Q: What does r²SCAN+rVV10 give for monoclinic Br6HgK2Tl2 in C2/m?
A: The ⟨V_Bader⟩(K) is 21.7 Å3, the ⟨V_Bader⟩(Tl) is 33.2 Å3, the ⟨V_Bader⟩(Hg) is 21.6 Å3 and the ⟨V_Bader⟩(Br) is 40.2 Å3.

Q: What does r²SCAN+rVV10 give for triclinic C7H8CuIN2O in P-1?
A: The ⟨V_Bader⟩(N) is 12.4 Å3, the ⟨V_Bader⟩(H) is 5.6 Å3, the ⟨V_Bader⟩(Cu) is 13.8 Å3, the ⟨V_Bader⟩(C) is 9.7 Å3, the ⟨V_Bader⟩(O) is 15.9 Å3 and the ⟨V_Bader⟩(I) is 45.5 Å3.

Q: What does r²SCAN give for AgGa2VO6 in C2/c?
A: The ⟨V_Bader⟩(Ag) is 20.4 Å3, the ⟨V_Bader⟩(Ga) is 8.1 Å3, the ⟨V_Bader⟩(V) is 7.5 Å3 and the ⟨V_Bader⟩(O) is 15.2 Å3.

Task: estimate the r²SCAN result for cubic C18Mn13Tb10 in I-43m.
Answer: ⟨V_Bader⟩(Tb) 14.8 Å3, ⟨V_Bader⟩(Mn) 11.4 Å3 and ⟨V_Bader⟩(C) 12.9 Å3

Task: estimate the r²SCAN result for monoclinic HfMo2Nb6 in C2/m.
Answer: ⟨V_Bader⟩(Hf) 15.7 Å3, ⟨V_Bader⟩(Nb) 17.5 Å3 and ⟨V_Bader⟩(Mo) 19.9 Å3

Task: estimate the r²SCAN result for orthorhombic ScSiV in Pnma.
Answer: ⟨V_Bader⟩(Sc) 11.4 Å3, ⟨V_Bader⟩(V) 14.4 Å3 and ⟨V_Bader⟩(Si) 25.1 Å3

Task: estimate the r²SCAN result for NbMn2Co3 in Cmmm.
Answer: ⟨V_Bader⟩(Nb) 13.1 Å3, ⟨V_Bader⟩(Mn) 11.4 Å3 and ⟨V_Bader⟩(Co) 13.6 Å3

Task: estimate the r²SCAN+rVV10 result for rhombohedral CaRhSb2 in R3m.
Answer: ⟨V_Bader⟩(Ca) 15.3 Å3, ⟨V_Bader⟩(Rh) 20.8 Å3 and ⟨V_Bader⟩(Sb) 30.6 Å3

Q: What does r²SCAN give for BaY5Zn6 in Cmmm?
A: The ⟨V_Bader⟩(Ba) is 26.5 Å3, the ⟨V_Bader⟩(Y) is 18.3 Å3 and the ⟨V_Bader⟩(Zn) is 28.5 Å3.

Q: What does r²SCAN+rVV10 give for rhombohedral Ce3K4LiSe8 in R-3m?
A: The ⟨V_Bader⟩(K) is 21.5 Å3, the ⟨V_Bader⟩(Li) is 4.4 Å3, the ⟨V_Bader⟩(Ce) is 20.1 Å3 and the ⟨V_Bader⟩(Se) is 40.0 Å3.

Task: estimate the r²SCAN result for rhombohedral Al2La2Mg15 in R-3m.
Answer: ⟨V_Bader⟩(La) 30.1 Å3, ⟨V_Bader⟩(Mg) 12.6 Å3 and ⟨V_Bader⟩(Al) 38.1 Å3

Q: What does r²SCAN give for RbUOsO6 in Imma?
A: The ⟨V_Bader⟩(Rb) is 30.6 Å3, the ⟨V_Bader⟩(U) is 14.4 Å3, the ⟨V_Bader⟩(Os) is 10.5 Å3 and the ⟨V_Bader⟩(O) is 15.5 Å3.

Task: estimate the r²SCAN result for tetragonal ordered Cu3In0.2Al0.8 in P4/mmm.
Answer: ⟨V_Bader⟩(Cu) 13.6 Å3, ⟨V_Bader⟩(In) 15.8 Å3 and ⟨V_Bader⟩(Al) 7.4 Å3

Q: What does r²SCAN+rVV10 give for monoclinic CsCuPRb in P21/m?
A: The ⟨V_Bader⟩(Cs) is 36.0 Å3, the ⟨V_Bader⟩(Rb) is 27.5 Å3, the ⟨V_Bader⟩(Cu) is 20.7 Å3 and the ⟨V_Bader⟩(P) is 36.2 Å3.

Q: What does r²SCAN give for monoclinic K2Pt(H2O2)(CN)4 in C2/c?
A: The ⟨V_Bader⟩(K) is 21.8 Å3, the ⟨V_Bader⟩(Pt) is 18.8 Å3, the ⟨V_Bader⟩(C) is 11.0 Å3, the ⟨V_Bader⟩(O) is 15.7 Å3, the ⟨V_Bader⟩(N) is 23.0 Å3 and the ⟨V_Bader⟩(H) is 1.8 Å3.

Task: estimate the r²SCAN result for orthorhombic BaGa2In in Pnma.
Answer: ⟨V_Bader⟩(Ba) 28.8 Å3, ⟨V_Bader⟩(In) 28.2 Å3 and ⟨V_Bader⟩(Ga) 25.6 Å3

Q: What does r²SCAN+U give for Na3Mn2PuO6 in C2/m?
A: The ⟨V_Bader⟩(Na) is 8.0 Å3, the ⟨V_Bader⟩(Mn) is 10.2 Å3, the ⟨V_Bader⟩(Pu) is 14.5 Å3 and the ⟨V_Bader⟩(O) is 14.9 Å3.

Task: estimate the r²SCAN result for orthorhombic HfNi6Sc5 in Immm.
Answer: ⟨V_Bader⟩(Sc) 10.9 Å3, ⟨V_Bader⟩(Hf) 14.2 Å3 and ⟨V_Bader⟩(Ni) 19.9 Å3

Task: estimate the r²SCAN result for monoclinic Ag3Al5 in Cm.
Answer: ⟨V_Bader⟩(Ag) 19.4 Å3 and ⟨V_Bader⟩(Al) 14.5 Å3

Q: What does r²SCAN+rVV10 give for monoclinic tantalum pentafluoride in P21/c?
A: The ⟨V_Bader⟩(Ta) is 9.0 Å3 and the ⟨V_Bader⟩(F) is 14.7 Å3.

Task: estimate the r²SCAN result for monoclinic As4Hf2NiPd3Zr in Pm.
Answer: ⟨V_Bader⟩(Hf) 13.9 Å3, ⟨V_Bader⟩(Zr) 13.6 Å3, ⟨V_Bader⟩(Ni) 13.1 Å3, ⟨V_Bader⟩(Pd) 18.3 Å3 and ⟨V_Bader⟩(As) 21.0 Å3

Q: What does r²SCAN give for tetragonal La3O16SrV4 in P-4m2?
A: The ⟨V_Bader⟩(Sr) is 16.0 Å3, the ⟨V_Bader⟩(La) is 18.0 Å3, the ⟨V_Bader⟩(V) is 7.6 Å3 and the ⟨V_Bader⟩(O) is 16.8 Å3.

Task: estimate the r²SCAN result for Mg2Cu3Ga2 in C2/m.
Answer: ⟨V_Bader⟩(Mg) 6.3 Å3, ⟨V_Bader⟩(Cu) 17.5 Å3 and ⟨V_Bader⟩(Ga) 21.2 Å3

Q: What does r²SCAN give for cubic O3RaZr in Pm-3m?
A: The ⟨V_Bader⟩(Ra) is 24.9 Å3, the ⟨V_Bader⟩(Zr) is 10.0 Å3 and the ⟨V_Bader⟩(O) is 13.9 Å3.

Task: estimate the r²SCAN+rVV10 result for C6H16GeI2P2 in P-1.
Answer: ⟨V_Bader⟩(Ge) 25.6 Å3, ⟨V_Bader⟩(C) 12.1 Å3, ⟨V_Bader⟩(P) 11.5 Å3, ⟨V_Bader⟩(H) 6.5 Å3 and ⟨V_Bader⟩(I) 49.5 Å3

Q: What does r²SCAN give for hexagonal B6LiNb2 in P6/mmm?
A: The ⟨V_Bader⟩(Li) is 2.8 Å3, the ⟨V_Bader⟩(Nb) is 11.6 Å3 and the ⟨V_Bader⟩(B) is 9.1 Å3.

Task: estimate the r²SCAN result for MgCdIn4S8 in R3m.
Answer: ⟨V_Bader⟩(Mg) 5.7 Å3, ⟨V_Bader⟩(Cd) 20.6 Å3, ⟨V_Bader⟩(In) 16.3 Å3 and ⟨V_Bader⟩(S) 28.4 Å3

Task: estimate the r²SCAN result for FeNiAu in Imm2.
Answer: ⟨V_Bader⟩(Fe) 10.5 Å3, ⟨V_Bader⟩(Ni) 11.6 Å3 and ⟨V_Bader⟩(Au) 18.4 Å3

Q: What does r²SCAN give for aragonite calcium carbonate in Pnma?
A: The ⟨V_Bader⟩(Ca) is 11.8 Å3, the ⟨V_Bader⟩(C) is 2.7 Å3 and the ⟨V_Bader⟩(O) is 13.9 Å3.

Task: estimate the r²SCAN result for orthorhombic AgCa4Pd3 in Pmm2.
Answer: ⟨V_Bader⟩(Ca) 15.0 Å3, ⟨V_Bader⟩(Pd) 33.2 Å3 and ⟨V_Bader⟩(Ag) 32.8 Å3

Q: What does r²SCAN give for trigonal Ir2Rh in P-3m1?
A: The ⟨V_Bader⟩(Rh) is 13.3 Å3 and the ⟨V_Bader⟩(Ir) is 14.4 Å3.

Q: What does r²SCAN+rVV10 give for monoclinic As4Ba3In2 in C2/c?
A: The ⟨V_Bader⟩(Ba) is 29.3 Å3, the ⟨V_Bader⟩(In) is 23.1 Å3 and the ⟨V_Bader⟩(As) is 38.6 Å3.